With r2SCAN, we obtain for Pd3CuAs (P21/m) an imaginary part of the dielectric constant due to interband transitions at 3 eV of 11 and an imaginary part of the dielectric constant due to interband transitions at 5 eV of 6.8. Calculations on Ge2SnTe3 (#71) with r2SCAN+rVV10 yield an optical absorption per unit volume of a small spherical particle in water between 400 and 700 nm of 6.2 μm²/μm³ and an optical absorption per unit volume of a small spherical particle in water between 700 and 1350 nm of 1.2 μm²/μm³. Calculations on Rb4VS4 (P42/nmc) with r2SCAN+rVV10 yield an in-plane (ab) hole effective mass of 9.5 m_0 and a hole eff. mass (c direction) of 9.9 m_0. Calculations on C4H12ORe (#15) with r2SCAN+rVV10 yield a band-gap shift per unit pressure of -48.5 meV/GPa, a calculated derivative of the band gap with respect to ln V of 0.56 eV, a calculated slope of the minimum direct gap vs. ln(V/V_0) of 0.41 eV, a d(log moment)/d(log volume) of 0.06 and a K of 11.5 GPa. Calculations on ordered NiSe0.5S0.5 (#35) with r2SCAN yield an average Bader charge of Ni of 0.46 e, an average Bader charge of Se of -0.36 e and an average Bader charge of S of -0.56 e. With r2SCAN+rVV10, we obtain for FeVTe2 (iron vanadium telluride) (#14) an enthalpy of formation of -0.36 eV/atom. With r2SCAN, we obtain for BaNi2Rh intermetallic (#166) a CIE 1976 lightness of 80, a CIELAB a* of 0.00, a b* (CIELAB color) of 2 and a colour coordinate C* (CIELAB) of 3. With r2SCAN, we obtain for Pd2F5 (C2/c) a crystallographic density D_x of 5.53 g/cc. With r2SCAN, we obtain for MnCo2GaN (manganese cobalt gallium nitride) (#123) a position of the reflectivity dip of 500 nm and a reflectivity at the dip wavelength of 36 %. With r2SCAN, we obtain for AuSc3N2 (gold scandium nitride) (#194) an electron occupation of the 5d subshell per gold atom of 9.6, a centre of gravity of the occupied Au 5d states with respect to the Fermi energy of -4.76 eV, an electron occupation of the 3d subshell per scandium atom of 1.6, a centre of gravity of the occupied Sc 3d states with respect to the Fermi energy of -3.17 eV, an electron occupation of the 2p subshell per nitrogen atom of 4.3 and a centre of gravity of the occupied N 2p states with respect to the Fermi energy of -3.98 eV. With r2SCAN+U, we obtain for Na4LiNi5O10 (sodium lithium nickel oxide) (#12) an enthalpy of formation of -1.38 eV/atom. With r2SCAN, we obtain for Ca2YPt7P3 (I-4m2) a shear modulus μ of 53.3 GPa, a Young's modulus of 144 GPa, a negative ratio of transverse to axial strain of 0.35, a crystallographic density D_x of 11.9 g/cc, a K of 155 GPa and a universal anisotropy index A^U of 0.03. Calculations on ordered Ba0.5Ca0.5Zn (#123) with r2SCAN yield a real part of the relative permittivity at 633 nm of -6.9 and an imaginary part of the dielectric constant at a wavelength of 633 nm of 11. Calculations on Ti5NbPt6 intermetallic (#65) with r2SCAN yield an average Bader volume of Ti of 9.8 Å³, an average Bader volume of Nb of 13.8 Å³ and an average Bader volume of Pt of 20.5 Å³. With r2SCAN, we obtain for MnPd6Ge (P4/mmm) a manganese electric field gradient (V_zz) of 0.42 ×10²¹ V/m², a (V_xx − V_yy)/V_zz at the Mn site of 0.00, an absolute value of the nuclear quadrupole coupling constant of manganese of 3.38 MHz, a highest-frequency Mn NQR line of 1.01 MHz, a germanium electric field gradient (V_zz) of -0.79 ×10²¹ V/m² and a (V_xx − V_yy)/V_zz at the Ge site of 0.00. With r2SCAN, we obtain for BaAuSi (P213) an imaginary part of the dielectric constant due to interband transitions at 3 eV of 20 and an imaginary part of the dielectric constant due to interband transitions at 5 eV of 5.6. Calculations on ScMnGa2 intermetallic (#63) with r2SCAN yield an average Bader charge of Sc of 1.51 e, an average Bader charge of Mn of 0.03 e and an average Bader charge of Ga of -0.77 e. Calculations on Pr11Ni4In9 intermetallic (#65) with r2SCAN yield an electron occupation of the 5d subshell per praseodymium atom of 2.3, a centre of gravity of the occupied Pr 5d states with respect to the Fermi energy of -1.83 eV, an electron occupation of the 3d subshell per nickel atom of 8.9, a centre of gravity of the occupied Ni 3d states with respect to the Fermi energy of -1.77 eV, an electron occupation of the 5s subshell per indium atom of 1.2 and a centre of gravity of the occupied In 5s states with respect to the Fermi energy of -5.59 eV. Calculations on Mg4TaPt5 intermetallic (#123) with r2SCAN yield a shear modulus μ of 72.6 GPa, a Young's modulus of 188 GPa, a negative ratio of transverse to axial strain of 0.29, a crystallographic density D_x of 13.3 g/cc, a K of 151 GPa and a universal anisotropy index A^U of 0.72. Calculations on Ga2Sn2Se5 (Pna21) with r2SCAN+rVV10 yield a closest Ga–Se contact distance of 2.37 Å and a closest Sn–Se contact distance of 2.76 Å. With r2SCAN, we obtain for Sr8In3 (P-1) a partial DOS of Sr 4d states at E_F per eV and Sr atom of 0.19, a partial DOS of In 5s states at E_F per eV and In atom of 0.004 and a partial DOS of In 5p states at E_F per eV and In atom of 0.14. With r2SCAN, we obtain for YMg2Ag2Sn2 intermetallic (#166) a magnesium electric field gradient (V_zz) of 0.43 ×10²¹ V/m², a (V_xx − V_yy)/V_zz at the Mg site of 0.00, an absolute value of the nuclear quadrupole coupling constant of magnesium of 2.07 MHz, a highest-frequency Mg NQR line of 0.620 MHz, a silver electric field gradient (V_zz) of -0.49 ×10²¹ V/m² and a (V_xx − V_yy)/V_zz at the Ag site of 0.00. With r2SCAN, we obtain for Sc3SiC (Pm-3m) a real part of the relative permittivity at 633 nm of 8.3 and an imaginary part of the dielectric constant at a wavelength of 633 nm of 16. Calculations on C4H10CaN2O5 (#2) with r2SCAN+SOC yield a spin splitting of the valence band of 0.00 meV, a valence-band spin-splitting coefficient α of 0.00 eV Å, a spin-splitting energy ΔE (CB) of 0.00 meV and a spin-splitting strength α in the conduction band of 0.00 eV Å.